Computed values

According to DFT-HSE06, an orthorhombic Mg3IrCu(100) slab in No. 63 (6.7 Å thin film) (remark: doubtful: the cell's symmetry or starting geometry may have kept it from a lower structure) has a WF of 4.0 eV.